At the one-shot HSE06 on r²SCAN+rVV10 orbitals and geometries level, a free-standing (011) slab of polar orthorhombic (Pca21) ZrO2 with 8 cation layers (c-axis polarization, 3 HCl added to each side of the slab, in-plane cell area 38 Å²) (remark: not checked against measurements; includes the effect of the field from its faces' net charge; the bare film is only metastable; it may have no barrier to the lower form; only metastable) shows an integral adsorption energy per HCl, starting from the uncovered film (negative for exothermic uptake) of -1.252 eV.